When MgPd5Cd2 (space group I4/mmm, no. 139) is calculated with DFT-LDA, the energy of formation is -0.45 eV per atom.

We ran r2SCAN meta-GGA on UCdO4 (space group R-3m) (+4.5% biaxial strain in the (0001) plane) and found that its lowest optical phonon at the zone centre (negative if imaginary) is 86.11 cm⁻¹, its mean electronic relative permittivity is 6.193, its long-wavelength refractive index (mean over directions) is 2.489 and its birefringence (extraordinary less ordinary index) is -0.285.

When Ga2Al2BAs5 (space group R3m, no. 160) (-2.4% uniaxial strain parallel to [0001]) is calculated with GFN1-xTB (tight binding), the energy relative to the unstrained cell is 4.625 meV/atom and the uniaxial stress, positive in tension is -2.933 GPa.

When Lu2AsTe (space group P-6m2, no. 187) is calculated with PET-OMAD-S (machine-learned potential), the volume is 25.0 Å³ per atom.

When K2HgCl4 (space group C2/m, no. 12) is calculated with DD-RSH-CAM, the calculated smallest direct gap is 6.036 eV.

When Mg3Zn3S5Se (space group P1, no. 1) (+1.2% uniaxial strain parallel to [100]) is calculated with PET-OMAD-S (machine-learned potential), the energy relative to the unstrained cell is 0.562 meV/atom and the uniaxial stress, positive in tension is 0.723 GPa.

When SrCa3Pt2Pd (space group R3m, no. 160) (R3m configuration, 50% heteroatomic pairs) is calculated with OFR2, the density of states within about 0.4 eV of the Fermi level is 0.324 states/eV per atom.

When NpRu2Ge2 (space group I4/mmm, no. 139) is calculated with r2SCAN+SOC, the net moment is 0.74 μB per atom.

We ran PET-OMat-S (machine-learned potential) on SnGe3Si10 (space group R3m, no. 160) (+2% equibiaxial strain in (0001), other strain components zero) and found that its energy relative to the unstrained cell is 9.605 meV/atom and its mean in-plane stress, positive in tension is 3.396 GPa.

We ran optPBE-vdW on ordered AuTe0.5S0.5 (space group Cmc21, no. 36) (remark: doubtful: it relaxed to a cell whose proportions differ from the given one's by over 8%) and found that its density of states within about 0.2 eV of the Fermi level is 0.196 states/eV per atom.

We ran r2SCAN+D3(BJ) on C2I4O2Pt2 (space group C2/c, no. 15) (external pressure of 4 GPa) and found that its volume is 23.5 Å³ per atom.

When MgGa2SiAs4 (space group Ama2) is calculated with SG4, the volume is 23.0 Å³ per atom.

We ran PBE0 on Sr6SSe3Te2 (space group C2/m, no. 12) and found that its calculated smallest direct gap is 3.501 eV.

We ran r2SCAN meta-GGA on VO (space group P-62m) (on the lattice of TiO) (remark: doubtful) and found that its density of states within about 0.2 eV of the Fermi level is 1.030 states/eV per atom, its spin polarisation near the Fermi level is 40.65 % and its largest spin moment on one atom is 1.611 μB.

We ran SevenNet-0 (machine-learned potential) on RhNi3Al4 (space group P4/mmm, no. 123) and found that its shear modulus (Hill average) is 31.63 GPa, its Young's modulus (Hill average) is 89.09 GPa, its elastic constant C11 is 177.7 GPa, its elastic constant C12 is 155.9 GPa, its elastic constant C13 is 152.4 GPa and its elastic constant C33 is 180.9 GPa.

When ZrMoSn2S8 (space group C2/m, no. 12) (+1.2% uniaxial strain parallel to [100]) is calculated with GGA-PBEsol, the volume is 22.5 Å³ per atom.

When Pb2SnTiO6 (space group Fm-3m, no. 225) is calculated with r2SCAN+rVV10, the mean electron mass is 0.29 electron masses.

When Mg3Co4Ga (space group P4/mmm, no. 123) (cell parameters taken from Mg3Rh4Ga) is calculated with GGA-PBEsol, the density of states within about 0.2 eV of the Fermi level is 1.411 states/eV per atom, the spin polarisation near the Fermi level is -59.85 %, the shear modulus (Hill average) is 43.83 GPa, the Young's modulus (Hill average) is 108.7 GPa, the elastic constant C11 is 102.7 GPa and the elastic constant C12 is 61.82 GPa.

When TaW4 (space group I4/m, no. 87) is calculated with vdW-DF-cx, the density of states within about 0.2 eV of the Fermi level is 0.371 states/eV per atom.

When PtP (space group R-3m, no. 166) (biaxial ε∥ = -3%, (0001) plane) is calculated with TASK, the density of states within about 0.2 eV of the Fermi level is 0.455 states/eV per atom and the mean Fermi velocity is 6.828 10⁵ m/s.

When Ti3B2O (space group C2/m, no. 12) is calculated with GGA-PBEsol, the volume is 10.5 Å³ per atom.

We ran HSE06 hybrid DFT on Ge3AsO4F3 (space group P1, no. 1) and found that its calculated band gap is 4.87 eV.

We ran HSE06 hybrid DFT on Ga2CrTeO8 (space group Cmmm, no. 65) and found that its calculated band gap is 2.11 eV.

When FeCu2Au (space group R-3m, no. 166) is calculated with EAM (force field), the lowest optical phonon at the zone centre (negative if imaginary) is 52.23 cm⁻¹.